monoclinic Ti2VC2 (C2/m), (001) facet, 22.1 Å thin film
functional: HSE06
remark: doubtful: it includes the strain energy of another functional's geometry
surface energy: 2.55 J/m^2

InSnSb (P63mc), (11-20) surface, 4.2 Å film
functional: HISS
vacuum work function: 4.40 eV

tetragonal In2SbSe (P4/mmm), (110) facet, 8.9 Å thin film
functional: r2SCAN+D4+SOC
remark: doubtful
vacuum work function: 4.29 eV

orthorhombic RbO4Br (Pnma), (100) facet, 9.4 Å thin film
functional: HSE06
ionisation energy: 8.34 eV

trigonal HgAsP (P3m1), (11-20) facet, 5.2 Å thin film
functional: HISS
ionisation energy: 4.91 eV

stannite Cu2ZnGeSe4 (I-42m), Ir substituting for Cu, 1 in 8
functional: LDA
remark: doubtful: the moment doesn't fit the electron count, so bands are partly filled on this k-mesh
computed energy gap between occupied and unoccupied states: 0.000 eV

Ba2Cu2O3, film, in (100) orientation,, approximately 13 Å thick, indexed in the ordered unit cell, with Ca on the outermost Ba sites
functional: PBEsol
mean nearest-neighbor separation: 1.949 Å
z_max − z_min of the atomic positions: 9.959 Å
distance from a substituted site to the nearest host atom in the film: 2.260 Å

triclinic Pd8GaTe2 (P-1), (001) facet, 12.7 Å thin film
functional: r2SCAN
mean nearest-neighbor separation: 2.604 Å
extent of the slab's atomic coordinates along the surface normal: 11.72 Å
minimum interatomic distance: 2.546 Å

cubic Laves phase NbCo2, Sn_Co, 1 out of 16
functional: r2SCAN-L
remark: doubtful: it includes the strain energy of another functional's geometry
substitution energy E_sub: 0.61 eV

monoclinic Zr6MoAg (C2/m), (100) facet, 11.6 Å thin film
functional: LDA
mean density of states in a window of roughly ±0.2 eV centred on EF: 1.092 states/eV per atom

tetragonal ScHfSb (P4/nmm), Sb_Sc^{0}, supercell of 24 atoms
functional: r2SCAN+SOC
mean density of states in a window of roughly ±0.4 eV centred on EF: 0.768 states/eV per atom

tetragonal CaAlSi (I41md)
functional: PBEsol
mean density of states in a window of roughly ±0.2 eV centred on EF: 0.354 states/eV per atom

Ir3PtAl4 (P4/mmm), (110) surface, 10.3 Å film
functional: LDA
remark: doubtful: it includes the strain energy of another functional's geometry
surface energy: 2.50 J/m^2

monoclinic V2GeO6 (C2/m), (100) facet, 20.6 Å thin film
functional: MACE-MPA-0 (machine-learned potential)
surface energy: 0.48 J/m^2

hexagonal HfMn2 (P63/mmc), (10-10) facet, 4.2 Å thin film
functional: r2SCAN
remark: doubtful: the cell isn't fully relaxed
mean density of states in a window of roughly ±0.2 eV centred on EF: 0.992 states/eV per atom
spin polarization ratio near the Fermi energy: -31.41 %
largest single-site spin moment (m_max): 3.831 Bohr magnetons

tetragonal Pd5Ni2 (I4/mmm)
functional: PBEsol
length of lattice vector a: 2.696 Å
cell parameter along the c axis: 25.87 Å